Simulation summary

formula	space group	functional	optical absorption per unit volume of a small spherical particle in water between 400 and 700 nm [μm²/μm³]	optical absorption per unit volume of a small spherical particle in water between 700 and 1350 nm [μm²/μm³]
orthorhombic OSc$_4$Y	Cmcm	DFT-r2SCAN	23	7.4
monoclinic Ga$_5$In$_4$Zn	C2	DFT-r2SCAN	4.3	1.1
cubic AgBPd$_3$	Pm-3m	DFT-r2SCAN	19	3.6
orthorhombic InScZn$_2$	Amm2	DFT-r2SCAN	15	4.5
monoclinic BC$_3$V$_6$	P2$_1$/m	DFT-r2SCAN	12	4.0
CNb$_2$S MAX phase	-	DFT-r2SCAN	23	3.4
SrPd2B2C	I4/mmm	DFT-r2SCAN	15	7.6
tetragonal CuGa$_2$Ir$_2$	P4/mbm	DFT-r2SCAN	18	5.4
hexagonal CuLaZn	P-62m	DFT-r2SCAN	21	5.1
hexagonal Hf$_6$Sb$_2$W	P-62m	DFT-r2SCAN	14	4.7
tetragonal B$_2$Hf$_2$Ru$_5$Ta	P4/mbm	DFT-r2SCAN	6.4	2.2
hexagonal Ba$_2$CdMg$_3$	P6$_3$/mmc	DFT-r2SCAN	25	5.1
orthorhombic Sm$_3$Tl$_5$	Cmcm	DFT-r2SCAN	15	4.6
monoclinic CuGa$_3$Mg$_3$	C2/m	DFT-r2SCAN	10	4.3
LiPd6Si4	P-6m2	DFT-r2SCAN	16	5.6
orthorhombic Ag$_4$ScY	Cmmm	DFT-r2SCAN	20	6.9